DFT results

Task: estimate the r²SCAN result for interstitial Cl in VS [P63/mmc].
Answer: binding energy (BE) of one additional Cl atom -3.79 eV, volume change on inserting one Cl atom 28.1 Å^3 and change in the cell's net magnetic moment due to a single chlorine interstitial 1 μ_B